Cs<sub>4</sub>OAt<sub>2</sub> (I4/mmm, no. 139) | r2SCAN+rVV10 shifted to the HSE06 gap | real part of the refractive index at 589 nm with the electric field perpendicular to c: 1.82 | real part of the refractive index for E ∥ c at 589 nm: 1.90